Computed values

r²SCAN molecular dynamics gives the recoil ejection of Al from the surface of initially clean Al(110) with 2.2 O atoms added per nm² (surface-normal outward recoil, Er = 8.335 eV, Al with 6 Al-Al / 2 Al-O bonds to the surface, 1.29 Å below the topmost atom, lateral cell 0.90 nm², 0 K, one trajectory) a site-projected magnetic moment of the Al (atomic spheres) at 7.16 fs of 0.00 μ_B, a site-projected magnetic moment of the Al (atomic spheres) at 15.94 fs of 0.00 μ_B, a site-projected magnetic moment of the Al (atomic spheres) at 24.91 fs of 0.00 μ_B, a site-projected magnetic moment of the Al (atomic spheres) at 36.33 fs of 0.00 μ_B, a site-projected magnetic moment of the Al (atomic spheres) at 48.25 fs of 0.00 μ_B and a site-projected magnetic moment of the Al (atomic spheres) at 58.51 fs of 0.00 μ_B.